DFT results

Ni2NBr (P3m1) by revPBE -> density of electronic states g(E) within roughly 0.2 eV on either side of the Fermi level 1.084 states/eV per atom
Cd2SSe (P4/mmm), at 4 GPa by PBE+D3 -> density of electronic states g(E) within roughly 0.2 eV on either side of the Fermi level 0.097 states/eV per atom
simple cubic elemental bismuth (Pm3̄m) by SCAN -> density of electronic states g(E) within roughly 0.2 eV on either side of the Fermi level 0.506 states/eV per atom, average vF 17.89 10⁵ m/s
Ba2RuPbO6 (P4/mmm), +3.6% uniaxial strain along [100] by DFT-PBEsol (remark: doubtful) -> density of electronic states g(E) within roughly 0.2 eV on either side of the Fermi level 0.173 states/eV per atom, electron spin polarization in an energy window around EF -18.73 %
orthorhombic Pt-Ni compound PtNi₃ (Pmmm), +2.4% uniaxial strain along [010], other dimensions held by DFT-PBEsol -> density of electronic states g(E) within roughly 0.2 eV on either side of the Fermi level 1.593 states/eV per atom, electron spin polarization in an energy window around EF -72.95 %, maximum spin magnetic moment on a single atom 0.741 μ_B, strain energy 5.422 meV/atom, axial stress under uniaxial loading (tensile positive) 6.849 GPa
tetragonal SrMn₂BiO₆ (strontium manganese bismuth oxide) (I4mm) by DFT (r2SCAN) -> density of electronic states g(E) within roughly 0.2 eV on either side of the Fermi level 0.110 states/eV per atom, electron spin polarization in an energy window around EF 100 %, maximum spin magnetic moment on a single atom 2.946 μ_B
trigonal MgGe₂SnTe₅ (P3m1) by rev-vdW-DF2 -> density of electronic states g(E) within roughly 0.2 eV on either side of the Fermi level 0.625 states/eV per atom
monoclinic NbCrS₂Se₂ (P2/m), +1.2% uniaxial strain along [010] by vdW-DF2 -> density of electronic states g(E) within roughly 0.2 eV on either side of the Fermi level 0.376 states/eV per atom, electron spin polarization in an energy window around EF 19.71 %, maximum spin magnetic moment on a single atom 2.685 μ_B